First-principles data

MgZnO2 (Pmc21) with Al on 12.5% of the Mg sites (2.6×10²¹ cm⁻³), ordered alloy, periodic array of neutral dopants, at the undoped r2SCAN lattice, no spin-orbit coupling
functional: LAK on r2SCAN geometries
remark: not checked against measurements
Fermi level relative to the conduction band minimum: 1.547 eV

tetragonal strontium titanium trioxide in I4/mcm, tetragonal, Ti-site Ni ($\mathrm{Ni_{Ti}}$), charge -2, spin 1, about C4h symmetry
functional: DD-PBE0 on HSE06 geometries
remark: some of the distortion may be the host's own
total spin population on the Ni atoms: 1.70 electrons
total spin population on the O atoms: 0.24 electrons
total spin population on the Sr atoms: -0.01 electrons
total spin population on the Ti atoms: 0.07 electrons

amorphous HfO2 with 6.7 OH per nm², C atom (bonded to 2 H and 2 F) of intact adsorbed CH2F2, coverage 0.84 per nm²
functional: r2SCAN on r2SCAN+rVV10 geometries
remark: one small patch, and a learned potential made the glass
Q$_{Bader}$ of C (ground state): 1.08 e

amorphous In-Ga-Zn oxide (In:Ga:Zn = 2:1:3), Zn atom (bonded to 4 O; 3.62 Å from the defect) at interstitial H (charge +1; as a hydroxyl; nearest metals Zn at 2.6 Å, Ga at 2.8 Å, In at 2.8 Å, In at 2.8 Å and Ga at 2.9 Å)
functional: DFT-r2SCAN
remark: such values missed their lab check; a learned potential made the glass; includes a lasting rearrangement of the glass
⁶⁷Zn NQCC (C_Q): -28.4 MHz
η (EFG): 0.79

cubic BN (F-43m) with S/(S+N) = 1.56% (1.3×10²¹ cm⁻³), periodic dopants in the neutral charge state, lattice vectors of the r2SCAN-relaxed undoped host, spin-orbit effects omitted
functional: LAK on r2SCAN geometries
remark: the same calculation in HSE06 missed its lab check
calculated doping-induced band gap change between the host-like band edges: -0.169 eV

the aqueous oxidation of the In-As bond of In(OH)2(H2O)-AsH2 (a cluster model of InAs) by Br2, 3 further explicit waters, etchant at 1 mol/L, multistep oxidation
functional: PBE0-D3(BJ)/SMD//B3LYP-D4
remark: this method missed its lab check; the change with temperature is unreliable; rough, as its top isn't a saddle; the metal has fewer neighbors than in many solids, so may react far more easily than its film; the metal may hold too few waters; ωB97M-V's barriers on metals are below measured ones
lg(k/s⁻¹) per bond from Eyring theory at 80 °C and c(etchant) = 1 mol/L: 10.5

first transition state in the aqueous cleavage of the Si-Ge bond of Si(OH)-Ge at a corner of a ten-atom cage cut from silicon and capped with H, as on a (111) face, with Si elsewhere (a cluster model of SiGe) by F⁻, 3 further explicit waters, etchant at 1 mol/L, associative path; at this point: Si-F forms
functional: B3LYP-D4/C-PCM
Si-Ge bond distance (bond to the leaving group): 2.462 Å
imaginary frequency magnitude: 124 cm-1
r(Si–F, forming): 2.218 Å
angle between the forming bond and the leaving-group bond: 174 deg

aqueous conversion of [Hf(C7H3NO4)(OH)2(H2O)2] (pentagonal bipyramidal, singlet, ligand bound by 2 carboxyl O and 1 ring N) to [Hf(C7H3NO4)(OH)2(H2O)3] (dodecahedral, singlet, ligand bound by 2 carboxyl O and 1 ring N), balanced by liquid water; ligand, in any protonation state: dipicolinate
functional: LC-ωPBE-D3(BJ)/SMD//B3LYP-D4 with no outer waters
remark: not checked against measurements
standard Gibbs free energy change at 25 °C: 26.7 kJ mol⁻¹

glassy LaAlO$_{3}$, reaction Al-O + H2 → Al-H + H-O of one molecule with one Al-O bond, one site selected for a low-lying product, d(Al–O) = 1.71 Å, attacked Al with 4 O neighbors, leaving O with 1 Al and 2 La, ∠ at O = 128° and 130° from this bond
functional: PBE0-D3(BJ) on r2SCAN+rVV10 geometries
remark: a learned potential made the glass
calculated E$_{g}$(Γ) before the molecule arrives: 5.87 eV

Sn adatom on free-standing monolayer phosphorene
functional: r2SCAN+rVV10+SOC
remark: such values missed their lab check
ε(+1/0) − E$_{v}$: 0.36 eV
E$_{c}$ − ε(+1/0): 0.67 eV
CTL (+1/0) w.r.t. vacuum: -4.83 eV

gallium mononitride, defect pair of Ga-site Sc and Ga-site Fe ($\mathrm{Sc_{Ga}}$–$\mathrm{Fe_{Ga}}$), charge +1, spin 2, about C1 symmetry, nucleus: N with 1 Fe at 1.94 Å and 3 Ga at 1.96 to 1.97 Å, 1.94 Å from the atom with the most spin, mean of 2 alike
functional: DD-PBE0 on HSE06 geometries
¹⁴N isotropic hyperfine coupling constant: 6.95 MHz
axial part b of the ¹⁴N hyperfine interaction (A∥ = a$_{iso}$ + 2b): 1.61 MHz
¹⁴N quadrupole coupling constant e²qQ/h: -0.77 MHz
Voronoi spin population of the atom: 0.173 electrons

Dy2O3 in Ia-3, Br on O's site
functional: DFT-HSE06
remark: a lower state may be missing; a charge may not be stable; a further charge may be stable; this method missed its lab check
lowest stable defect charge state: -1 e